Calculations on a Ga atom (bonded to 5 O at 1.87 to 2.05 Å) in amorphous Ga-Zn oxide (Ga:Zn = 5:1) (defect-free, quenched sample 3) with DFT-r2SCAN (remark: such values missed their lab check; a learned potential made the glass) yield a C_Q (e²qQ/h) of ⁷¹Ga of 22.5 MHz and an EFG asymmetry parameter η of 0.82.